First-principles data

Compound	Symmetry	System	Theory	Remark	Result
3C-SiC	-	-	r²SCAN	-	net moment 0.00 μB/atom
SrP2Se6	C2/m	-	r²SCAN	-	volume 30.1 Å³/atom
triclinic Sn2NbTe6	P1	-	r2SCAN+rVV10	-	net moment 0.00 μB/atom
Ni11Ir	P-3m1	u: 3.0, double counting: fixed, bands: r2scan, kelvin: 600	r2SCAN+DMFT at 600 K with U = 3 eV and a fixed double counting	-	magnetic ions' share of the states at the poorer edge of the gap by DMFT, taken as 0 if there is no gap or a wide band sets it 0.00 %
Sr2FeRuO6	P1	(001) surface	r²SCAN	-	surface energy 1.27 J/m2
WFe2 Laves phase	-	-	r²SCAN	-	density 12.68 g/cm³; energy above competing phases 133 meV/atom; cohesive energy 5.63 eV/atom; states at Fermi level 0.66 per eV per atom
hexagonal TaCr2C2P	P6_3/mmc	double counting: fixed, bands: r2scan, kelvin: 600	r2SCAN+DMFT at 600 K with a fixed double counting, paramagnetic	-	paramagnet's gap by DMFT 0.0 eV; paramagnet's largest lasting local moment along one axis by DMFT 0.95 μB; largest instantaneous local moment along one axis by DMFT 2.14 μB
rhombohedral CaVN2	R-3m	-	r²SCAN	-	net moment 0.00 μB/atom
orthorhombic Li3FeN2	Cmce	-	r²SCAN	-	bulk modulus 96 GPa
ScGaSiO5	Cc	-	r²SCAN	-	density 4.13 g/cm³; energy above competing phases 46 meV/atom; cohesive energy 6.19 eV/atom
GaCrMoTe4	P3	-	r2SCAN+rVV10	the magnetic order is undecided	net moment 0.57 μB/atom
WB2O5	P21/c	-	r²SCAN	-	volume 8.0 Å³/atom
MnFe3N4	I-42m	-	r²SCAN	-	energy above competing phases 44 meV/atom; states at Fermi level 0.33 per eV per atom
monoclinic Co6C9H14Se6	Cm	-	r²SCAN	-	largest atomic moment 1.92 μB; magnetisation 0.00 T
rhombohedral Ge3TaSb23Se43	R3	-	r2SCAN+rVV10	-	volume 33.6 Å³/atom
TiCrB3	Cmcm	no spin	r²SCAN	-	density 5.24 g/cm³; cohesive energy 6.13 eV/atom; states at Fermi level 0.412 per eV per atom